Simulation summary

## AlMe2Cl adsorbed on Co(0001), with a full layer of H in fcc hollows, coverage 1.19 per nm², intact
vdW-DF2 results
remark: not checked against measurements; counts from the monomer, though the vapour can be largely dimers
adsorption energy, defined as E(adsorbate/surface) − E(surface) − E(free adsorbate): -0.46 eV

## hexagonal palladium silicide (P-62m), (10-10) surface plane, outer planes as cut: Si/Pd/Pd/Si at depths of 0.0/0.3/1.5/1.9 Å
r2SCAN+rVV10//rev-vdW-DF2 results
remark: not checked against measurements
workfunction: 4.83 eV
experimental value: Pd2Si (P-62m): work function 5.1 eV (approximate mid-value of reported values)

## amorphous In-Ga mixed oxide with a molar In-to-Ga ratio of 1:5, O atom (neighbours Ga at 1.87 Å (which has 4 O), Ga at 1.87 Å (5 O), Ga at 1.99 Å (4 O); 2.54 Å from the defect) at interstitial H (charge -1; as H on metal; nearest metals Ga at 1.6 Å, In at 2.5 Å, Ga at 3.0 Å, Ga at 3.2 Å and Ga at 3.5 Å)
LAK ΔSCF on r2SCAN geometries results
remark: not checked against measurements; a learned potential made the glass; usually not the lowest form at this charge; without the cell's charged background, about 0.2 eV higher per unit of positive charge
oxygen 1s core-level binding energy minus its mean value in the film without defects: -0.53 eV

## bare Ru(0001) slab, reaction [C5H7O2]* + RuCpEt(CO)2 → [C5H7O2]Ru(C5H5)Et(CO)* + CO (RuCpEt(CO)2 = dicarbonyl(cyclopentadienyl)(ethyl)ruthenium) at a full inhibitor layer of acetylacetone (enol) (bound by Hacac → C5H7O2* + ½ H2; 2.5 per nm²), less one molecule per cell,, 1.57 nm² cell
optB88-vdW//r2SCAN+rVV10 results
remark: not checked against measurements
ΔE, separated reactants → separated products: 0.70 eV

## antipolar orthorhombic ZrO$_2$ (Pbca) with 6.25 cat.% Gd, 3.12 cat.% Ti and charge-compensating oxygen vacancies (1.56% of O sites), stress-free, one quasi-random Zr29Gd2TiO63 cell
r2SCAN+rVV10 results
remark: not checked against measurements
E − E_Pca2_1: -12.7 meV per formula unit

## bare Mo(110) slab, reaction MoO2Cl2 → MoO2Cl* + Cl* at a full inhibitor layer of trimethoxy(phenyl)silane (bound by SiPh(OMe)3 → SiC9H13O3* + ½ H2; 1.3 per nm²), 1.54 nm² cell, gas at 10 Pa
transition-state theory on optB88-vdW//r2SCAN+rVV10 results
remark: not checked against measurements; an unconfirmed saddle; the product can fall back, so it assumes a further step that takes 1 s; with estimated vibrations
log10 of the net rate per site in s⁻¹ at 250 °C, ignoring competing reactions: 3.7
log10 of the net rate per site in s⁻¹ at 400 °C, ignoring competing reactions: 3.0
log10 of the net rate per site in s⁻¹ at 550 °C, ignoring competing reactions: 2.5

## Si(100)-(2×1) with two Cl atoms per dimer, one at each end, surface Si atom (bonded to 3 Si, and to C of the adsorbate; 1.9 Å below the adsorbate-free surface's top heavy atom) beside reacted GaMe3 (split into C2H6ClGa (with Cl from the slab, with no bond to the surface) and CH3 (on Si)), coverage 0.85 per nm²
r2SCAN on r2SCAN+rVV10 geometries results
remark: other products may be lower
Bader effective charge of silicon in the ground state: 0.90 e
final-state Bader charge of Si, including the core-hole charge: -0.65 e

## a free-standing (11-20) film of 10 cation layers cut from wurtzite (P63mc) ZnO, at -2% biaxial strain, bare
LDA on r2SCAN+rVV10 geometries results
remark: not checked against measurements
γ$_{surf}$ (mean of both faces, relative to the equally strained crystal): 1.30 J m⁻²
energy relative to the bulk wurtzite (P63mc) phase without strain: 227.6 meV per cation
energy of the equally strained crystal that it was cut from relative to the bulk wurtzite (P63mc) phase without strain: 1.3 meV per cation
absolute difference in E$_{vac}$ between the top and bottom surfaces: 0.01 eV

## gaseous TaF5, name: tantalum pentafluoride
PBE0-D3(BJ)//ωB97X-D3(BJ) results
remark: not checked against measurements
vertical ionization energy: 14.59 eV
adiabatic ionization energy: 13.26 eV
EA (vertical): 0.40 eV
electron affinity (adiabatic): 1.10 eV
negative-ion vertical detachment energy: 2.53 eV

## cubic purple plague (Fm-3m), (110) surface plane, fluorite-type structure, 17.0 Å slab, relaxed in the 1×1 cell, cut between atomic planes 2.12 Å apart, with Au and Al outermost on both sides, for the Au atom 2.13 Å below the outermost atom
DFT (r2SCAN) results
out-of-plane displacement Δz from the bulk site (positive outward): -0.02 Å
lateral atomic relaxation from the bulk-truncated position: 0.00 Å
q$_{Bader}$: -3.56 e
d$_{min}$(Au-Al): 2.595 Å

## glassy InGaZnO$_4$, Ga atom (bonded to 5 O and 1 H; to 5 O without the defect; 1.83 Å from the defect) at interstitial H (charge -1; as H on metal; nearest metals Zn at 1.6 Å, Ga at 1.8 Å, Ga at 2.7 Å, In at 3.1 Å and Ga at 3.3 Å)
LAK on r2SCAN geometries results
remark: such values missed their lab check; a learned potential made the glass; usually not the lowest form at this charge
⁷¹Ga QCC (C_Q): -11.6 MHz

## isolated neutral Ru–Cd diatomic system, lowest electronic state found, the interaction energy over the bare nuclei's repulsion
scalar-relativistic r2SCAN results
remark: not checked against measurements
Coulomb screening function at an internuclear distance of 0.35 Å: 0.0962
Coulomb screening function at an internuclear distance of 0.4 Å: 0.0753
Coulomb screening function at an internuclear distance of 0.45 Å: 0.0606
Coulomb screening function at an internuclear distance of 0.5 Å: 0.0498
Coulomb screening function at an internuclear distance of 0.6 Å: 0.0342
Coulomb screening function at an internuclear distance of 0.7 Å: 0.0230

## HCHO on a distorted clean cubic TaN(100) surface, coverage 0.65 per nm², intact
r2SCAN+rVV10 results
remark: this method missed its lab check; the thin slab distorts; the surface is metastable, as it has a lower form
adsorption energy, defined as E(adsorbate/surface) − E(surface) − E(free adsorbate): -2.75 eV

## SiMe3(NHSiMe3) adsorbed on hydroxylated monoclinic HfO2(-111), with 2.3 terminal OH and 2.3 bridging OH per nm², coverage 0.76 per nm², intact
r2SCAN+rVV10 results
remark: not checked against measurements
adsorption energy, defined as E(adsorbate/surface) − E(surface) − E(free adsorbate): -1.34 eV

## process e⁻ + AlCl3(NH3) → AlCl2(NH3)⁻ + Cl (DEA, gas phase, product anion as loosely associated fragments)
PBE0-D3(BJ)//ωB97X-D3(BJ) results
remark: not checked against measurements
minimum energy thermochemically required for the reaction at 0 K: 3.93 eV

## fcc Ir (Fm-3m), Sc on Ir's site
DFT (PBEsol) results
remark: this method missed its lab check
isotropic elastic dipole (positive for lattice expansion): 6.5 eV

## amorphous 1:2:1 indium-gallium-zinc oxide, In atom (bonded to 5 O; 3.45 Å from the defect) at an O vacancy holding one H (charge +1; as H on metal; the missing O was bonded to 1 In, 2 Ga and 1 Zn; nearest metals Zn at 1.9 Å, In at 2.0 Å, Ga at 2.4 Å, Ga at 2.9 Å and Ga at 3.2 Å)
DFT (r2SCAN) results
remark: not checked against measurements; a learned potential made the glass; includes a lasting rearrangement of the glass; without the cell's charged background, about 0.2 eV higher per unit of positive charge; with the core hole its sign may differ
initial-state In 1s core-level binding energy shift relative to the In average in the defect-free film: 0.06 eV
initial-state In 1s core-level shift (CLS) from the same atom's binding energy in the pristine structure: 0.12 eV

## α-cristobalite SiO$_2$(101) surface with 4.9 single silanols/nm², etch step (*O)SiF3 + CF2(g) → SiF3-CF2-*O (CF2 inserting into the Si-O back bond; once the site has reacted with 2 HF), 1.63 nm² cell
r2SCAN+rVV10 results
remark: charges from the smooth valence density
Bader charge Q$_B$ (reacting Si, TS): 3.24 e
Bader charge Q$_B$ (reacting O, TS): -1.38 e
Bader charge Q$_B$ (reacting C, TS): 1.14 e

## amorphous Ga-Zn mixed oxide with a molar Ga-to-Zn ratio of 5:1, O atom (bonded to 2 Ga and 1 Zn; 3.93 Å from the defect) at interstitial H (charge -1; as H on metal; nearest metals Ga at 1.7 Å, Ga at 2.0 Å, Ga at 2.2 Å, Ga at 2.7 Å and Ga at 2.9 Å)
DFT (r2SCAN) results
remark: not checked against measurements; a learned potential made the glass; usually not the lowest form at this charge; without the cell's charged background, about 0.2 eV higher per unit of positive charge; with the core hole its sign may differ
initial-state O 1s core-level binding energy shift relative to the O average in the defect-free film: -0.33 eV
initial-state O 1s core-level shift (CLS) from the same atom's binding energy in the pristine structure: 0.03 eV

## trimethyl(pyrrolidino)silane adsorbed on diamond(100)-(2×1), with one H on each dimer atom, coverage 0.99 per nm², intact
r2SCAN+rVV10 results
shortest intermolecular-type (nonbonded) H···H distance, adsorbed species to surface: 2.28 Å
largest-magnitude change in C-N bond length on adsorption (signed): 0.012 Å

## gas-phase dissociation InH3(PMe3)⁺ (in loosely held pieces) → InH3 + PMe3⁺
ωB97M-V//ωB97X-D3(BJ) results
remark: not checked against measurements
dissociation energy at 0 K: 1.70 eV

## tungsten disilicide, step along [3-31] on the (110) surface, C11b structure, unreconstructed, one layer high, from the vicinal (4 3 -3) surface with terraces 7.9 Å wide
DFT (PBEsol) results
remark: such dipoles came out smaller than the few measured ones
step dipole per period along the edge (positive values lower the work function): 0.056 D

## gaseous PdCl2(PMe3), name: dichloro(trimethylphosphine)palladium
r2SCAN-D4//ωB97X-D3(BJ) results
remark: not checked against measurements
vertical ionization energy: 8.30 eV
adiabatic ionization energy: 8.18 eV
EA (vertical): 1.28 eV
electron affinity (adiabatic): 1.85 eV
negative-ion vertical detachment energy: 2.31 eV

## Mo_W in a-W$_2$N, mean over sites
PBEsol on r2SCAN geometries results
remark: not checked against measurements; a learned potential made the glass
substitutional defect formation energy (bulk Mo and bulk W reservoirs): -0.14 eV